- single Al adatom at a B-type step on Al(111) with Ge in every other edge site: transition-state theory on r²SCAN+rVV10 (remark: this method missed its lab check on barriers; the adatom is metastable, as it's lower once it enters or rearranges the surface; the added element's arrangement is assumed; only a scale, as the barrier is under 3 kT) rate per path of hopping on the terrace (250 °C) 2.9e+11 s⁻¹, rate per path of hopping on the terrace (400 °C) 5.3e+11 s⁻¹
- isolated Ag atom adsorbed at the B-type ledge of Rh(111) (triangular microfacet geometry): transition-state theory on RPBE with PBEsol's prefactor (remark: the same calculation in r2SCAN+rVV10 missed its lab check on barriers; only a scale, as the barrier is under 3 kT) rate per path of hopping on the terrace (25 °C) 8.1e+10 s⁻¹, rate per path of hopping on the terrace (100 °C) 1.4e+11 s⁻¹, rate per path of hopping on the terrace (250 °C) 2.7e+11 s⁻¹, rate per path of hopping on the terrace (400 °C) 3.8e+11 s⁻¹